DFT results

When Se at the Σ5 (210)[001] symmetric tilt grain boundary in bcc Mo (one solute atom per 0.89 nm²) is calculated with r²SCAN (remark: not checked against measurements), the free-surface segregation energy from a substitutional site in bulk Mo (negative if bound) (solute left where the cleavage finds it) is -4.48 eV.